With r2SCAN meta-GGA, we obtain for Sc2Ni2Al (space group Immm, orthorhombic) a plasma energy of 4.08 eV, a √⟨v_F²⟩ of 4.10 ×10⁵ m/s, a resistivity–mean free path product (ρλ) of 13.2 ×10⁻¹⁶ Ω m², a lowest Drude plasma frequency of 2.26 eV, a maximum plasma frequency of 5.41 eV and a resistivity scaling figure of merit ρλ for the best axis of 8.78 ×10⁻¹⁶ Ω m².